{"formula": "Na2InBO4", "sg": "I-4", "xc": "SevenNet-l3i5 (machine-learned potential)", "enthalpy of formation [eV/atom]": -1.83}
{"formula": "Cr2GaN", "sg": "R-3m", "xc": "PBEsol+DMFT", "largest screened d-shell local moment in the paramagnetic phase [μB]": 2.352, "maximum equal-time d-shell moment [μB]": 2.904}
{"formula": "MgCdTe2", "sg": "Cm", "case": "ordered, space group Cm, 54% unlike pairs", "xc": "r²SCAN", "energy difference ΔE with respect to the Pmc21 ordered configuration [meV atom⁻¹]": -0.073}
{"formula": "Ta8Co2AlGa", "sg": "P422", "xc": "HSE06", "density of states within about 0.4 eV of the Fermi energy [states/eV per atom]": 0.565}
{"formula": "Ti2MoCu", "sg": "Fm-3m", "xc": "EAM (force field)", "volume per atom [Å^3/atom]": 15.9}
{"formula": "YP5", "sg": "P21/m", "case": "+1% uniaxial strain along [100]", "xc": "r²SCAN", "E_strain [meV atom⁻¹]": 0.576, "uniaxial stress (tension positive) [GPa]": 0.967}
{"formula": "EuAg", "sg": "Pnma", "xc": "N12", "density of states within about 0.4 eV of the Fermi energy [states/eV per atom]": 2.151, "spin polarization around the Fermi energy [%]": 75.14, "maximum atom-resolved spin moment [μB]": 6.688}
{"formula": "Cu3AsSe4", "sg": "P-43m", "case": "-2% uniaxial strain parallel to [001]", "xc": "r²SCAN", "density of states within about 0.2 eV of the Fermi energy [states/eV per atom]": 0.370, "E_strain [meV atom⁻¹]": 1.246, "uniaxial stress (tension positive) [GPa]": -0.826}